crystal & space group & system & theory & theoretical band gap [eV] \\
\hline
ordered Al$_{0.875}$Ga$_{0.125}$As & Pm, No. 6 & - & r²SCAN & 1.76 \\
FH$_2$Sc & P4/mmm, No. 123 & at the lattice parameters of InH$_2$F & HSE06 & 3.68 \\